Simulation summary

[r2SCAN] Ti4AgZn intermetallic (P4/mmm): length of lattice vector a = 2.985 Å, c lattice constant = 11.17 Å, density = 6.089 g/cm^3, mean nearest-neighbour distance = 2.787 Å, mean Ag–neighbor distance (12 nearest neighbors) = 2.930 Å